With r2SCAN+rVV10, we obtain for ErAcPdSe3 (space group P2_1/m) (remark: 4f levels left out) a calculated min. direct gap of 0.42 eV, a calculated Eg^SOC of 0.32 eV and a calculated min. direct gap (incl. SOC) of 0.41 eV.
Calculations on C5H7N3OS2 (space group P-1) with hybrid DFT (HSE06) yield a calculated min. direct gap of 3.86 eV and a calculated Eg^SOC of 3.74 eV.